Calculated properties

ωB97M-V//ωB97X-D3(BJ) predicts that the gas-phase ligand exchange SnHCl3 + SiH4 → SnH2Cl2 + SiH3Cl (remark: not checked against measurements) has an activation enthalpy at 298 K relative to the separated reactants on the singlet surface of 140.2 kJ/mol.
r2SCAN-D4//ωB97X-D3(BJ) predicts that the gas-phase oxidative addition IrCp + NH3 → IrH(NH2)Cp (remark: the same calculation in ωB97M-V missed its lab check on activation energies; strong spin-orbit coupling is left out) has an activation enthalpy at 298 K relative to the separated reactants on the singlet surface of -91.0 kJ/mol.
ωB97M-V//ωB97X-D3(BJ) gives the gas-phase formation of W(CH$_3$)$_5$Br and CH$_4$ from W(CH$_3$)$_6$ and HBr by protonolysis (remark: this method missed its lab check on activation energies) an activation enthalpy at 298 K relative to the separated reactants on the singlet surface of 30.0 kJ/mol.
ωB97M-V//ωB97X-D3(BJ) predicts that the gas-phase reaction Cu(Me-amd) + H → Cu(CH$_3$NC(CH$_2$)NCH$_3$) + H$_2$ (Me-amd: N,N'-dimethylacetamidinate) (remark: this method missed its lab check on activation energies) has an activation enthalpy at 298 K relative to the separated reactants on the doublet surface of 31.2 kJ/mol.
CCSD(T)//ωB97X-D3(BJ) predicts that the gas-phase formation of Al(OH)$_3$ and CH$_4$ from Al(CH$_3$)(OH)$_2$ and H$_2$O by protonolysis (remark: the same calculation in ωB97M-V missed its lab check on activation energies) has an activation enthalpy at 298 K relative to the separated reactants on the singlet surface of 0.7 kJ/mol.
PW6B95-D3(BJ)//ωB97X-D3(BJ) predicts that the gas-phase ligand exchange HfH2Cl2 + SiH4 → HfH3Cl + SiH3Cl (remark: not checked against measurements; the saddle lies below the separated products) has an activation enthalpy at 298 K relative to the separated reactants on the singlet surface of 94.4 kJ/mol.
PW6B95-D3(BJ)//ωB97X-D3(BJ) gives the gas-phase protolysis Rh(EtCp)(chd) + HCOOH → Rh(HCOO)(chd) + EtCpH (EtCpH: 1-ethylcyclopentadiene, chd: 1,3-cyclohexadiene) (remark: the same calculation in ωB97M-V missed its lab check on activation energies) an activation enthalpy at 298 K relative to the separated reactants on the singlet surface of 117.8 kJ/mol.
r2SCAN-D4//ωB97X-D3(BJ) gives the gas-phase silylation Cu(iPr-amd) + SiH2Cl2 → Cu(SiHCl2) + HiPr-amd (HiPr-amd: N,N'-diisopropylacetamidine, iPr-amd: N,N'-diisopropylacetamidinate) (remark: not checked against measurements; the saddle lies below the separated products) an activation enthalpy at 298 K relative to the separated reactants on the singlet surface of -62.7 kJ/mol.
PBE0-D3(BJ)//ωB97X-D3(BJ) gives the gas-phase ligand exchange Ru(CH3)Cp(CO)2 + AlCl3 → RuCpCl(CO)2 + Al(CH3)Cl2 (remark: not checked against measurements; the saddle lies below the separated products) an activation enthalpy at 298 K relative to the separated reactants on the singlet surface of 36.1 kJ/mol.
PW6B95-D3(BJ)//ωB97X-D3(BJ) gives the abstraction Sn(CH$_3$)$_4$(g) + H(g) → Sn(CH$_2$)(CH$_3$)$_3$(g) + H$_2$(g) (remark: the same calculation in ωB97M-V missed its lab check on activation energies) an activation enthalpy at 298 K relative to the separated reactants on the doublet surface of 30.6 kJ/mol.
PW6B95-D3(BJ)//ωB97X-D3(BJ) predicts that the protonolysis reaction AlH(CH$_3$)$_2$ + HN(CH$_3$)$_2$ → Al(N(CH$_3$)$_2$)(CH$_3$)$_2$ + H$_2$ in the gas phase (remark: the same calculation in ωB97M-V missed its lab check on activation energies) has an activation enthalpy at 298 K relative to the separated reactants on the singlet surface of -6.6 kJ/mol.
PW6B95-D3(BJ)//ωB97X-D3(BJ) predicts that the gas-phase abstraction Ti(CH3CH(CH3)O)4 + CH3 → Ti(CH3CH(CH2)O)(CH3CH(CH3)O)3 + CH4 (remark: the same calculation in ωB97M-V missed its lab check on activation energies) has an activation enthalpy at 298 K relative to the separated reactants on the doublet surface of 41.9 kJ/mol.
PBE0-D3(BJ)//ωB97X-D3(BJ) gives the gas-phase protolysis Ta(N(CH3)2)5 + CH3CH(CH3)OH → Ta(CH3CH(CH3)O)(N(CH3)2)4 + HN(CH3)2 (remark: the same calculation in ωB97M-V missed its lab check on activation energies) an activation enthalpy at 298 K relative to the separated reactants on the singlet surface of -23.1 kJ/mol.
CCSD(T)//ωB97X-D3(BJ) gives the gas-phase formation of SiBrF$_3$ and HF from SiF$_4$ and HBr by protonolysis (remark: the same calculation in ωB97M-V missed its lab check on activation energies; its basis overbinds saddles with such heavy atoms, so the barrier is probably too low) an activation enthalpy at 298 K relative to the separated reactants on the singlet surface of 176.7 kJ/mol.
r2SCAN-D4//ωB97X-D3(BJ) predicts that the gas-phase oxidative addition RhCl3 + PH3 → RhH(PH2)Cl3 (remark: the same calculation in ωB97M-V missed its lab check on activation energies; the saddle lies below the product; a ground state's spin is unsure; spin-contaminated; a lower saddle may exist) has an activation enthalpy at 298 K relative to the separated reactants on the singlet surface of -60.5 kJ/mol.
PW6B95-D3(BJ)//ωB97X-D3(BJ) gives the oxidative addition IrH(PF$_3$)$_3$(g) + SiH$_2$Cl$_2$(g) → IrH(SiH$_2$Cl)Cl(PF$_3$)$_3$(g) (remark: the same calculation in ωB97M-V missed its lab check on activation energies) an activation enthalpy at 298 K relative to the separated reactants on the singlet surface of 17.0 kJ/mol.
ωB97M-V//ωB97X-D3(BJ) predicts that the gas-phase protolysis Sc(Me-amd)3 + CH3OH → Sc(Me-amd)2(CH3O) + HMe-amd (HMe-amd: N,N'-dimethylacetamidine, Me-amd: N,N'-dimethylacetamidinate) (remark: this method missed its lab check on activation energies; the saddle lies below the separated products) has an activation enthalpy at 298 K relative to the separated reactants on the singlet surface of -50.8 kJ/mol.
PBE0-D3(BJ)//ωB97X-D3(BJ) gives the gas-phase insertion pathway from SiCl$_4$ + SiHCl to SiHCl$_2$SiCl$_3$ (remark: the same calculation in ωB97M-V missed its lab check on activation energies) an activation enthalpy at 298 K relative to the separated reactants on the singlet surface of -3.9 kJ/mol.
ωB97M-V//ωB97X-D3(BJ) predicts that the gas-phase reaction Ni(tmeda)Cl$_2$ + Cl → Ni(CH$_3$N(CH$_2$)CH$_2$CH$_2$N(CH$_3$)CH$_3$)Cl$_2$ + HCl (tmeda: tetramethylethylenediamine) (remark: this method missed its lab check on activation energies; spin-contaminated; part of the path wasn't followed, so the barrier may be higher; a lower saddle may exist) has an activation enthalpy at 298 K relative to the separated reactants on the doublet surface of 64.9 kJ/mol.
ωB97M-V//ωB97X-D3(BJ) predicts that the gas-phase oxygen transfer Ir(hfac)(CO) + N2O → IrO(hfac)(CO) + N2 (hfac: hexafluoroacetylacetonate) (remark: this method missed its lab check on activation energies; strong spin-orbit coupling is left out; a far lower saddle may exist) has an activation enthalpy at 298 K relative to the separated reactants on the singlet surface of -5.6 kJ/mol.
r2SCAN-D4//ωB97X-D3(BJ) gives the gas-phase protolysis Al(N(CH$_3$)$_2$)3 + N$_2$H$_4$ → Al(N(CH$_3$)$_2$)2(NH$_2$NH) + HN(CH$_3$)$_2$ (remark: the same calculation in ωB97M-V missed its lab check on activation energies; the saddle lies below the separated products; a lower saddle may exist) an activation enthalpy at 298 K relative to the separated reactants on the singlet surface of -38.6 kJ/mol.
PW6B95-D3(BJ)//ωB97X-D3(BJ) predicts that the gas-phase formation of V(OOH)Cl$_3$ and HCl from VCl$_4$ and H$_2$O$_2$ by protonolysis (remark: the same calculation in ωB97M-V missed its lab check on activation energies) has an activation enthalpy at 298 K relative to the separated reactants on the doublet surface of 18.6 kJ/mol.
r2SCAN-D4//ωB97X-D3(BJ) predicts that the gas-phase ligand exchange Ti(CH3)Cl3 + SiH2Cl2 → TiH(CH3)Cl2 + SiHCl3 (remark: not checked against measurements) has an activation enthalpy at 298 K relative to the separated reactants on the singlet surface of 115.6 kJ/mol.
ωB97M-V//ωB97X-D3(BJ) predicts that the gas-phase formation of GeF$_4$ and H$_2$ from GeHF$_3$ and HF by protonolysis (remark: this method missed its lab check on activation energies) has an activation enthalpy at 298 K relative to the separated reactants on the singlet surface of 151.8 kJ/mol.
r2SCAN-D4//ωB97X-D3(BJ) gives the gas-phase formation of InBrCl$_2$ and HCl from InCl$_3$ and HBr by protonolysis (remark: the same calculation in ωB97M-V missed its lab check on activation energies; the saddle lies below the separated products) an activation enthalpy at 298 K relative to the separated reactants on the singlet surface of -37.6 kJ/mol.
PW6B95-D3(BJ)//ωB97X-D3(BJ) gives the vapor-phase oxidative addition Ir(Me-amd)(CO)$_2$ + N$_2$H$_4$ ⟶ Ir(Me-amd)(NH$_2$)$_2$(CO)$_2$ (Me-amd: N,N'-dimethylacetamidinate) (remark: the same calculation in ωB97M-V missed its lab check on activation energies; spin-contaminated) an activation enthalpy at 298 K relative to the separated reactants on the singlet surface of 195.0 kJ/mol.
r2SCAN-D4//ωB97X-D3(BJ) predicts that the addition reaction WOCl$_4$ + HF → W(OH)Cl$_4$F in the gas phase (remark: not checked against measurements) has an activation enthalpy at 298 K relative to the separated reactants on the singlet surface of 52.1 kJ/mol.
ωB97M-V//ωB97X-D3(BJ) gives SiH(CH$_3$)$_2$(N(CH$_3$)$_2$) + BH$_3$ → SiH$_2$(CH$_3$)(N(CH$_3$)$_2$) + BH$_2$CH$_3$ (gas phase, ligand exchange) (remark: not checked against measurements) an activation enthalpy at 298 K relative to the separated reactants on the singlet surface of 32.4 kJ/mol.
r2SCAN-D4//ωB97X-D3(BJ) predicts that the homogeneous gas-phase silylation step Sn(CH$_3$)$_4$ + Si$_2$H$_6$ → Sn(SiH$_3$)(CH$_3$)$_3$ + SiH$_3$CH$_3$ (remark: not checked against measurements) has an activation enthalpy at 298 K relative to the separated reactants on the singlet surface of 250.8 kJ/mol.
PBE0-D3(BJ)//ωB97X-D3(BJ) gives the gas-phase protolysis Si(CH3)(N(CH3)2)(NH2)2 + NH3 → Si(N(CH3)2)(NH2)3 + CH4 (remark: the same calculation in ωB97M-V missed its lab check on activation energies) an activation enthalpy at 298 K relative to the separated reactants on the singlet surface of 171.5 kJ/mol.
r2SCAN-D4//ωB97X-D3(BJ) gives the protonolysis reaction InF$_3$ + CH$_3$C(O)OH → In(CH$_3$C(O)O)F$_2$ + HF in the gas phase (remark: the same calculation in ωB97M-V missed its lab check on activation energies; the saddle lies below the separated products) an activation enthalpy at 298 K relative to the separated reactants on the singlet surface of -104.0 kJ/mol.
r2SCAN-D4//ωB97X-D3(BJ) gives the gas-phase formation of W(CH$_3$O)$_3$Br$_2$ and HBr from W(CH$_3$O)$_2$Br$_3$ and CH$_3$OH by protonolysis (remark: the same calculation in ωB97M-V missed its lab check on activation energies; the saddle lies below the separated products; strong spin-orbit coupling is left out) an activation enthalpy at 298 K relative to the separated reactants on the doublet surface of -11.6 kJ/mol.